antiparallel bilayer of H-WTe2 on H-MoTe2 in AbA BaB stacking, stacking sequence read from the bottom up, capital letters denote anions, lattice-matched by strain
functional: optB86b-vdW
remark: not checked against measurements
valence band maximum relative to the vacuum above: -4.850 eV
conduction band minimum relative to the vacuum above: -3.902 eV

gas-phase dissociation Ru(PhEt)(cod)⁺ → Ru(cod) + PhEt⁺, PhEt: ethylbenzene, cod: 1,5-cyclooctadiene
functional: ωB97M-V//ωB97X-D3(BJ)
remark: not checked against measurements
dissociation energy at 0 K: 5.23 eV

a shorted capacitor of tetragonal (P4mm) PbTiO3 (001) between Rh-ended RhAl(001) electrodes, 17 cation planes thick, ending in PbO, CsCl-type RhAl strained to fit the film, abrupt single-domain model, planes counted from the interface that the polarization points away from
functional: r2SCAN+rVV10
remark: not checked against measurements; the electrode is strained by up to 7.8%
mean cation Bader charge in cation plane 7: 1.43 e
mean cation Bader charge in cation plane 8: 2.29 e
mean cation Bader charge in cation plane 9: 1.43 e
mean cation Bader charge in cation plane 10: 2.29 e
mean cation Bader charge in cation plane 11: 1.43 e
mean cation Bader charge in cation plane 12: 2.29 e

reaction [Zn(C3H4N2)(H2O)5]²⁺ + C3H4N2 ⇌ [Zn(C3H4N2)2(H2O)4]²⁺ + H2O in aqueous solution, ligand, in any protonation state: pyrazole
functional: ωB97M-V/SMD//B3LYP-D4 with 12 explicit outer waters
remark: this method missed its lab check; the method's mean absolute error on like measurements is 1.8 log units
log10 of the binding constant at 25 °C: 1.5
standard Gibbs energy of reaction at 25 °C: -8.7 kJ/mol